{"compound": "Sn defect in Al₃₆Ga₁₂N₄₈ (−2% strain)", "method": "HSE (32% exact exchange)", "energy over the unstrained binaries [meV per cation]": 50}
{"compound": "Se center in Al₂₈Ga₂₀N₄₈", "method": "HSE (32% exact exchange)", "energy over the unstrained binaries [meV per cation]": 11}